First-principles data

- water-induced Ge–Si bond scission in aqueous GeH2(SiH3)-SiH3 (a molecular model of SiGe), no added explicit waters, c(etchant) = 1 mol dm⁻³, adduct-free direct pathway: PBE0-D3(BJ)/SMD//B3LYP-D4 (remark: this method missed its lab check; ωB97M-V's barriers for Ge and SiGe are far above those from measured etch rates) activation free energy at 25 °C (largest rise from the reactants or any earlier minimum) 209.9 kJ mol⁻¹, lg(k/s⁻¹) per bond from Eyring theory in pure H2O at 25 °C -24.0
- breaking of the Zr-O bond in a cluster model of ZrO2, Zr(OH)F2-OZr(OH)3, on reaction with H3PO4 in the aqueous phase, plus 3 explicit H2O, etchant conc. 1 M, route beginning with attachment of the incoming group to the metal: ωB97M-V/C-PCM//B3LYP-D4 (remark: this method missed its lab check; the metal has fewer neighbors than in many solids, so may react far more easily than its film; the metal may hold too few waters; ωB97M-V's barriers on metals are below measured ones; forms with a further bridge, which can be much lower, were left out) activation free energy at 25 °C (largest rise from the reactants or any earlier minimum) 57.0 kJ mol⁻¹, log10 of the per-bond transition state theory rate in s⁻¹ at 25 °C in 1 M etchant 2.8